- amorphous In-Ga-Zn-O (In:Ga:Zn = 2:1:2), In atom (bonded to 4 O; 3.45 Å from the defect) at an O vacancy holding one H (charge -1; as H on metal; the missing O was bonded to 1 In, 1 Ga and 1 Zn; nearest metals Ga at 1.9 Å, Zn at 1.9 Å, In at 2.2 Å, In at 3.5 Å and Ga at 3.5 Å): r²SCAN (remark: such values missed their lab check, which had only other elements; a learned potential made the glass; it may ionize in a larger cell; metals trap two of the electrons, and in HSE06 such forms are almost never as stable as charge +1) C_Q (e²qQ/h) of ¹¹⁵In 325 MHz, EFG asymmetry parameter η 0.05
- amorphous In-Ga-Zn-O (In:Ga:Zn = 5:1:3), In atom (bonded to 5 O; 3.74 Å from the defect) at interstitial H (charge -1; as a hydroxyl; nearest metals Zn at 2.7 Å, In at 2.8 Å, In at 2.8 Å, In at 2.8 Å and Zn at 2.9 Å): r²SCAN (remark: such values missed their lab check, which had only other elements; a learned potential made the glass; it may ionize in a larger cell; metals trap two of the electrons, and in HSE06 such forms are almost never as stable as charge +1; includes a lasting rearrangement of the glass) C_Q (e²qQ/h) of ¹¹⁵In 301 MHz, EFG asymmetry parameter η 0.24
- amorphous InGaZnO4 of low density (4.75 g/cm³), In atom (bonded to 4 O; 1.98 Å from the defect) at an O vacancy (charge +2; the missing O was bonded to 1 In and 2 Ga; nearest metals In at 2.0 Å, Ga at 2.7 Å, Ga at 3.0 Å, Ga at 3.2 Å and Ga at 3.7 Å): r²SCAN (remark: such values missed their lab check, which had only other elements; a learned potential made the glass; includes a lasting rearrangement of the glass) C_Q (e²qQ/h) of ¹¹⁵In 284 MHz, EFG asymmetry parameter η 0.85
- amorphous In-Zn oxide (In:Zn = 2:1), In atom (bonded to 6 O; 2.86 Å from the defect) at interstitial H (charge -1; as a hydroxyl; nearest metals Zn at 2.3 Å, Zn at 2.5 Å, In at 2.7 Å, In at 2.9 Å and In at 2.9 Å): r²SCAN (remark: such values missed their lab check, which had only other elements; a learned potential made the glass; it may ionize in a larger cell; metals trap two of the electrons, and in HSE06 such forms are almost never as stable as charge +1; includes a lasting rearrangement of the glass) C_Q (e²qQ/h) of ¹¹⁵In -177 MHz, EFG asymmetry parameter η 0.58
- amorphous In-Ga mixed oxide with a molar In-to-Ga ratio of 2:1, In atom (bonded to 6 O; 2.63 Å from the defect) at interstitial H (charge +1; as a hydroxyl; nearest metals In at 2.5 Å, In at 2.6 Å, Ga at 2.6 Å, In at 2.6 Å and In at 2.7 Å): LAK on r2SCAN geometries (remark: such values missed their lab check, which had only other elements; a learned potential made the glass) C_Q (e²qQ/h) of ¹¹⁵In -131 MHz
- amorphous In-Ga-Zn-O (In:Ga:Zn = 2:2:1), In atom (bonded to 5 O; 3.38 Å from the defect) at interstitial H (charge +1; as a hydroxyl; nearest metals Ga at 2.2 Å, Ga at 2.5 Å, Ga at 2.7 Å, In at 2.8 Å and Ga at 3.3 Å): LAK on r2SCAN geometries (remark: such values missed their lab check, which had only other elements; a learned potential made the glass) C_Q (e²qQ/h) of ¹¹⁵In -385 MHz
- amorphous In-Zn mixed oxide with a molar In-to-Zn ratio of 1:3, In atom (bonded to 6 O at 2.11 to 2.40 Å), defect-free, melt-quenched sample 2: HSE06 on r2SCAN geometries (remark: such values missed their lab check, which had only other elements; a learned potential made the glass) C_Q (e²qQ/h) of ¹¹⁵In -210 MHz
- amorphous In-Ga-Zn-O (In:Ga:Zn = 1:2:1), In atom (bonded to 6 O at 2.11 to 2.37 Å), defect-free, melt-quenched sample 4: r²SCAN (remark: such values missed their lab check, which had only other elements; a learned potential made the glass) C_Q (e²qQ/h) of ¹¹⁵In 118 MHz, EFG asymmetry parameter η 0.54
- amorphous In-Ga-Zn-O (In:Ga:Zn = 4:1:1), In atom (bonded to 5 O and 1 H; to 6 O without the defect; 2.07 Å from the defect) at an O vacancy holding two H (charge +2; as one H on metal and a hydroxyl; the missing O was bonded to 3 In and 1 Zn; nearest metals Zn at 1.9 Å, In at 2.1 Å, In at 2.2 Å, In at 2.4 Å and In at 3.6 Å): LAK on r2SCAN geometries (remark: such values missed their lab check, which had only other elements; a learned potential made the glass) C_Q (e²qQ/h) of ¹¹⁵In 108 MHz
- amorphous In-Ga mixed oxide with a molar In-to-Ga ratio of 1:2, In atom (bonded to 5 O; 3.88 Å from the defect) at an O vacancy (charge +2; the missing O was bonded to 1 In and 2 Ga; nearest metals Ga at 1.8 Å, Ga at 2.2 Å, In at 2.7 Å, Ga at 3.5 Å and Ga at 3.5 Å): r²SCAN (remark: such values missed their lab check, which had only other elements; a learned potential made the glass; includes a lasting rearrangement of the glass) C_Q (e²qQ/h) of ¹¹⁵In -215 MHz, EFG asymmetry parameter η 0.79
- glassy In2O3, In atom (bonded to 5 O at 2.07 to 2.30 Å), defect-free, melt-quenched sample 3: r2SCAN with semicore states (remark: such values missed their lab check, which had only other elements; a learned potential made the glass; the sign means little, as η is near 1) C_Q (e²qQ/h) of ¹¹⁵In -249 MHz
- amorphous In-Ga-Zn-O (In:Ga:Zn = 1:1:2), In atom (bonded to 5 O at 2.05 to 2.13 Å), defect-free, melt-quenched sample 5: r²SCAN (remark: such values missed their lab check, which had only other elements; a learned potential made the glass) C_Q (e²qQ/h) of ¹¹⁵In -188 MHz, EFG asymmetry parameter η 0.49
- amorphous In-Ga-Zn-O (In:Ga:Zn = 3:1:2), In atom (bonded to 6 O at 2.03 to 2.52 Å), defect-free, melt-quenched sample 3: r2SCAN with semicore states (remark: such values missed their lab check, which had only other elements; a learned potential made the glass) C_Q (e²qQ/h) of ¹¹⁵In -225 MHz
- amorphous In-Ga-Zn-O (In:Ga:Zn = 10:1:1), In atom (bonded to 6 O; 3.89 Å from the defect) at an O vacancy holding two H (charge +2; as one H on metal and a hydroxyl; the missing O was bonded to 3 In and 1 Zn; nearest metals In at 1.9 Å, In at 2.3 Å, Zn at 2.6 Å, In at 2.8 Å and In at 3.4 Å): HSE06 on r2SCAN geometries (remark: such values missed their lab check, which had only other elements; a learned potential made the glass) C_Q (e²qQ/h) of ¹¹⁵In -208 MHz
- amorphous In-Ga-Zn-O (In:Ga:Zn = 3:1:1), In atom (bonded to 5 O; to 6 O without the defect; 2.65 Å from the defect) at an O vacancy (charge +2; the missing O was bonded to 4 In; nearest metals In at 2.4 Å, Ga at 2.4 Å, In at 2.6 Å, In at 2.7 Å and In at 2.7 Å): HSE06 on r2SCAN geometries (remark: such values missed their lab check, which had only other elements; a learned potential made the glass; the structure isn't a minimum in HSE06) C_Q (e²qQ/h) of ¹¹⁵In 216 MHz
- amorphous In-Ga mixed oxide with a molar In-to-Ga ratio of 1:1, In atom (bonded to 6 O at 2.05 to 2.25 Å), defect-free, melt-quenched sample 1: r²SCAN (remark: such values missed their lab check, which had only other elements; a learned potential made the glass) C_Q (e²qQ/h) of ¹¹⁵In -251 MHz, EFG asymmetry parameter η 0.26
- amorphous In-Ga-Zn oxide (In:Ga:Zn = 2:1:3), In atom (bonded to 7 O; 3.92 Å from the defect) at interstitial H (charge +1; as a hydroxyl; nearest metals Zn at 2.3 Å, In at 2.3 Å, Zn at 2.4 Å, Ga at 2.7 Å and Zn at 3.0 Å): r²SCAN (remark: such values missed their lab check, which had only other elements; a learned potential made the glass; the sign means little, as η is near 1) C_Q (e²qQ/h) of ¹¹⁵In 170 MHz, EFG asymmetry parameter η 0.90
- amorphous In-Ga-Zn oxide (In:Ga:Zn = 2:1:1), In atom (bonded to 4 O; to 5 O without the defect; 3.56 Å from the defect) at interstitial H (charge -1; as a hydroxyl; nearest metals In at 2.6 Å, In at 2.6 Å, Ga at 2.6 Å, In at 3.0 Å and In at 3.1 Å): LAK on r2SCAN geometries (remark: such values missed their lab check, which had only other elements; a learned potential made the glass; it may ionize in a larger cell; metals trap two of the electrons, and in HSE06 such forms are almost never as stable as charge +1; includes a lasting rearrangement of the glass) C_Q (e²qQ/h) of ¹¹⁵In -321 MHz
- amorphous In-Ga-Zn oxide (In:Ga:Zn = 1:3:6), In atom (with a share of the trapped electrons; neighbours O at 2.06, 2.11 and 2.41 Å; nearest metal Zn at 2.57 Å; 2.63 Å from the defect) at interstitial H (charge -1; as a hydroxyl; nearest metals Zn at 2.4 Å, Zn at 2.4 Å, In at 2.6 Å, Zn at 2.7 Å and Zn at 2.7 Å): LAK on r2SCAN geometries (remark: such values missed their lab check, which had only other elements; a learned potential made the glass; metals trap two of the electrons, and in HSE06 such forms are almost never as stable as charge +1) C_Q (e²qQ/h) of ¹¹⁵In 441 MHz, EFG asymmetry parameter η 0.03
- amorphous In-Ga-Zn-O (In:Ga:Zn = 1:1:4), In atom (bonded to 6 O; 3.75 Å from the defect) at an O vacancy (charge +2; the missing O was bonded to 1 In and 3 Zn; nearest metals Zn at 1.9 Å, Zn at 2.1 Å, In at 2.2 Å, Zn at 2.5 Å and Zn at 3.6 Å): r²SCAN (remark: such values missed their lab check, which had only other elements; a learned potential made the glass) C_Q (e²qQ/h) of ¹¹⁵In -112 MHz, EFG asymmetry parameter η 0.79
- amorphous In-Ga mixed oxide with a molar In-to-Ga ratio of 3:1, In atom (neighbours O at 2.08, 2.16, 2.22, 2.24 and 2.31 Å; H at 1.96 Å; nearest metal In at 3.04 Å; 1.96 Å from the defect) at an O vacancy holding one H (charge +1; as H on metal; the missing O was bonded to 3 In and 1 Ga; nearest metals In at 2.0 Å, In at 2.2 Å, In at 2.3 Å, Ga at 2.9 Å and In at 3.7 Å): LAK on r2SCAN geometries (remark: such values missed their lab check, which had only other elements; a learned potential made the glass) C_Q (e²qQ/h) of ¹¹⁵In -200 MHz, EFG asymmetry parameter η 0.32
- amorphous In-Ga-Zn-O (In:Ga:Zn = 4:2:3), In atom (neighbours O at 2.05, 2.07, 2.14, 2.17 and 2.32 Å; nearest metal Ga at 3.02 Å; 2.72 Å from the defect) at interstitial H (charge +1; as a hydroxyl; nearest metals Zn at 2.3 Å, Zn at 2.4 Å, In at 2.7 Å, In at 2.8 Å and Ga at 2.9 Å): HSE06 on r2SCAN geometries (remark: such values missed their lab check, which had only other elements; a learned potential made the glass; the structure isn't a minimum in HSE06; includes a lasting rearrangement of the glass) C_Q (e²qQ/h) of ¹¹⁵In 199 MHz, EFG asymmetry parameter η 0.67
- amorphous In-Ga-Zn-O (In:Ga:Zn = 5:1:6), In atom (bonded to 4 O at 1.98 to 2.22 Å), defect-free, melt-quenched sample 3: r2SCAN with semicore states (remark: such values missed their lab check, which had only other elements; a learned potential made the glass) C_Q (e²qQ/h) of ¹¹⁵In -495 MHz